Calculated properties

Ge(100)-(2×1):H with one H per dimer atom, etch step (*Ge)2(*GeH)GeH + H(g) → (*Ge)2GeH2 + *GeH• (H• breaking the Ge-Ge dimer bond), in-plane cell area of 1.28 nm² | r²SCAN+rVV10 | length of the newly formed Ge–H bond in the product: 1.54 Å
Si0.5Ge0.5(100)(2×1) with one H per dimer atom, etch step (*Si)2(*SiH)GeH + H(g) → (*Si)2GeH2 + *SiH• (H• breaking the Ge-Si dimer bond, from the Ge side), Ge site with initial d(Ge–H) = 1.54 Å and d(Ge–Si) = 2.40, 2.41, 2.44 Å, 1.22 nm² supercell | r²SCAN+rVV10 (remark: one random arrangement of the alloy) | length of the newly formed Ge-H bond in the product: 1.54 Å